First-principles data

Within r²SCAN, La5Cu4Al (P4/mmm) is found to have an arithmetic mean of the Voigt and Reuss shear moduli of 23.20 GPa, an aggregate Young's modulus Y (VRH) of 61.00 GPa, a second-order elastic constant C11 of 84.39 GPa, a second-order elastic constant C12 of 37.96 GPa, a second-order elastic constant C13 of 42.47 GPa and a second-order elastic constant C33 of 78.55 GPa.

NbMoAl6 (P4/mmm) (-4.5% uniaxial deformation along [001]) was studied in HSEsol, where its theoretical band gap E_g equals 0.00 eV.